Computed values

r²SCAN+D3(BJ)-ATM gives the (112̄0) facet of MgZn₂O₃ [P3m1, No. 156] (slab thickness = 4.9 Å) an ionization potential of 5.76 eV.

HSE06@PBE gives the (0001) facet of GaAlO₃ [R3̄, No. 148] (slab thickness = 17.7 Å) an ionization potential of 7.93 eV.

PBE predicts that the (11-20) surface of hexagonal La2O2S [P-3m1] (8.1 Å film) has an ionization potential of 4.22 eV.

PBEsol+D3(BJ) gives a freestanding sheet of In₄Se₃S (remark: doubtful) an ionization potential of 6.02 eV.

PBE+D3 predicts that the (010) surface of SiO2 [Cc] (4.4 Å film) has an ionization potential of 8.32 eV. In experiments on SiO2 (amorphous), the ionisation energy is 9.4 eV.

revPBE gives the (0001) facet of corundum-type gallium(III) oxide (slab thickness = 9.1 Å) an ionization potential of 6.70 eV.

PBE gives the (0001) facet of 4H-germanium (6.7 Å thick hydrogen-passivated film) an ionization potential of 4.67 eV.

PW91 gives the (100) surface of In2GaPAs2 [Imm2] (4.2 Å film) an ionization potential of 5.28 eV.

PBE+D3(BJ) gives a sheet of InS [C2/m] (1 layer) an ionization potential of 5.78 eV.

rev-vdW-DF2 predicts that a freestanding sheet of monoclinic chromium trichloride (layer number N = 1) has an ionization potential of 6.77 eV.

HSE06@PBE predicts that a sheet of Ga2TeSe [R3m] (1 layer) (remark: doubtful) has an ionization potential of 5.80 eV.

LDA gives a sheet of 1T-HfS2 [P-3m1] (3 layers) an ionization potential of 6.46 eV.

LDA predicts that the (100) surface of LiBGeO4 [I-4] (9.1 Å film) has an ionization potential of 7.50 eV.

PBE+D3(BJ) gives the (001) facet of orthorhombic calcium bromide (slab thickness = 8.6 Å) an ionization potential of 6.68 eV.

PBE+D4 gives the (112̄0) facet of KNaI₂ [R3̄m, No. 166] (slab thickness = 9.4 Å) an ionization potential of 5.53 eV.

PBEsol predicts that the (112̄0) facet of BAlP₂ [R3m, No. 160] (slab thickness = 5.3 Å) has an ionization potential of 4.62 eV.

PBEsol predicts that a freestanding sheet of AlBN₂ has an ionization potential of 5.43 eV.

vdW-DF gives the (100) facet of Ge₃Si [C2/m, No. 12] (13.0 Å thick hydrogen-passivated film) an ionization potential of 4.64 eV.

r²SCAN+rVV10 gives a freestanding sheet of gray arsenic (2 layers thick) an ionization potential of 4.34 eV.

PBE+D3(BJ) gives the (112̄0) facet of In₃PAs₂ [P3m1, No. 156] (slab thickness = 8.6 Å) an ionization potential of 4.93 eV.

PBEsol gives a sheet of BiSb3Se2Te4 an ionization potential of 5.03 eV.

HSE06 predicts that the (100) facet of In₂GaSb₃ [Imm2, No. 44] (slab thickness = 4.5 Å) has an ionization potential of 5.20 eV.

HSE06@PBE predicts that the (112̄0) facet of alpha-germanium monotelluride [R3m, No. 160] (slab thickness = 8.4 Å) has an ionization potential of 5.01 eV.

PBE+D3 predicts that the (112̄0) facet of CdInAlO₄ [R3m, No. 160] (slab thickness = 8.3 Å) has an ionization potential of 5.94 eV.